Computed values

Q: What does r²SCAN give for Ba₂Ag₂F₇ (#12)?
A: The elastic constant C44 is 14.9 GPa, the elastic constant C55 is 27.7 GPa, the elastic constant C66 is 15.1 GPa, the elastic constant C15 is -19.5 GPa, the elastic constant C25 is -16.6 GPa and the elastic constant C35 is -7.4 GPa.

Task: estimate the r2SCAN+rVV10 result for Rb₂NaNbS₄ (#2).
Answer: elastic constant C24 -2.4 GPa, elastic constant C25 -0.1 GPa, elastic constant C26 3.1 GPa, elastic constant C34 2.9 GPa, elastic constant C35 -4.3 GPa and elastic constant C36 -2.1 GPa

Task: estimate the r2SCAN+rVV10 result for Ba₂SrIn₂Sb₄ (#12).
Answer: elastic constant C46 0.1 GPa

Task: estimate the r²SCAN result for ZnMnCr₄Se₈ (#216).
Answer: elastic constant C11 109 GPa, elastic constant C12 60.1 GPa and elastic constant C44 40.2 GPa